Miller's rule for second-harmonic generation (r2SCAN's χ⁽²⁾, scaled to HSE06's gap) predicts that ordered Hf₀.₇₅Zr₀.₂₅O₂ (I4̄2m) has a largest phase-matchable effective SHG coefficient at 1064 nm of 0.36 pm/V. Miller's rule for second-harmonic generation (r2SCAN's χ⁽²⁾, scaled to HSE06's gap) gives ordered Hf₀.₂₅Zr₀.₇₅O₂ (I4̄2m) a largest phase-matchable effective SHG coefficient at 1064 nm of 0.38 pm/V.